DFT results

| formula | case | theory | remark | result |
|---|---|---|---|---|
| Si(100)-(2×1), with one H on each dimer atom, carrying the product of Si-H* + Ru(cymene)(chd) → Si-Ru(cymene)(chd·H)* | H2 adsorbed, 1.18 nm² surface unit cell | transition-state theory on r2SCAN+rVV10 | not checked against measurements; the precursor's own reaction is doubtful | base-10 logarithm of the Arrhenius A factor for non-dissociative desorption in s⁻¹ at 250 °C 11.9; log10[k_des,mol (s⁻¹)] at 150 °C 12.2; log10[k_des,mol (s⁻¹)] at 250 °C 12.2; log10[k_des,mol (s⁻¹)] at 350 °C 12.1; log10[k_des,mol (s⁻¹)] at 450 °C 12.1 |
| O-Co(C5H5)*-modified a-HfO2 (6.7 OH per square nanometre), the chemisorbed product of O-H* + CoCp2 → O-Co(C5H5)* + CpH | H2 adsorbed, 1.19 nm² surface unit cell | transition-state theory on r2SCAN+rVV10 | not checked against measurements; one patch of a glass that a learned potential made; the precursor's own reaction is doubtful; the reference surface relaxed to a lower form | base-10 logarithm of the Arrhenius A factor for non-dissociative desorption in s⁻¹ at 250 °C 12.5; log10[k_des,mol (s⁻¹)] at 150 °C 12.7; log10[k_des,mol (s⁻¹)] at 250 °C 12.7; log10[k_des,mol (s⁻¹)] at 350 °C 12.6; log10[k_des,mol (s⁻¹)] at 450 °C 12.6 |
| bare Cu(100) surface | HfCl4 adsorbed on a full inhibitor layer of (dimethylamino)trimethylsilane (bound by SiMe3(NMe2) → SiC5H14N* + ½ H2; 2.0 per nm²), 1.01 nm² surface unit cell | transition-state theory on r2SCAN+rVV10 | not checked against measurements; it binds more strongly between the inhibitors; rates may be too high at low temperature; with estimated vibrations | base-10 logarithm of the Arrhenius A factor for non-dissociative desorption in s⁻¹ at 250 °C 16.6 |
| bare W(110) surface | MoOF4 adsorbed on a full inhibitor layer of bis(dimethylamino)dimethylsilane (bound by SiMe2(NMe2)2 → SiC4H12N* + C2H6N*; 1.3 per nm²), 1.48 nm² surface unit cell | transition-state theory on r2SCAN+rVV10 | not checked against measurements; with estimated vibrations | base-10 logarithm of the Arrhenius A factor for non-dissociative desorption in s⁻¹ at 400 °C 18.5; log10[k_des,mol (s⁻¹)] at 250 °C 2.3; log10[k_des,mol (s⁻¹)] at 550 °C 8.2 |